Task: estimate the MACE-MPA-0 (machine-learned potential) result for GaBNP (Pmc21).
Answer: formation energy -0.24 eV atom⁻¹

Q: What does LDA give for ordered PbGe$_{0.25}$Sn$_{0.75}$ (P2, No. 3)?
A: The formation energy is 0.15 eV atom⁻¹.

Q: What does PBEsol give for Cu2CdGeSeS3 (P1, no. 1)?
A: The formation energy is -0.40 eV atom⁻¹.

Task: estimate the r2SCAN result for Cd3Zn3S5Se (P3m1).
Answer: formation energy -0.86 eV atom⁻¹

Q: What does revTPSS give for Ti$_2$MoGe$_2$Si$_4$ (C222, No. 21)?
A: The formation energy is -0.63 eV atom⁻¹.

Q: What does optPBE-vdW give for NaBaAs (P6$_3$/mmc, No. 194)?
A: The formation energy is -0.83 eV atom⁻¹.

Task: estimate the TM result for Mg2PtPd (Cmmm).
Answer: formation energy -0.71 eV atom⁻¹

Q: What does HSE06 give for Sr$_2$Mg$_2$PdPtSi$_4$ (C222, No. 21)?
A: The formation energy is -0.63 eV atom⁻¹.

Task: estimate the PBEsol result for CaF$_2$ (calcium fluoride) (Pnma, No. 62).
Answer: formation energy -3.91 eV atom⁻¹
When CaF2 (fluorite, Fm-3m) is measured, the formation enthalpy is -1228 kJ/mol, or -4.2425 eV/atom (298.15 K).

Q: What does MACE-MPA-0 (machine-learned potential) give for Mg2GeO4 (I-42m)?
A: The formation energy is -2.42 eV atom⁻¹.

Task: estimate the LDA result for ScHfGa$_6$ (P4/mmm, No. 123).
Answer: formation energy -0.51 eV atom⁻¹

Task: estimate the LDA result for ordered Hg$_{0.25}$Mg$_{0.75}$S$_{0.25}$Te$_{0.75}$ (P3m1, No. 156).
Answer: formation energy -0.79 eV atom⁻¹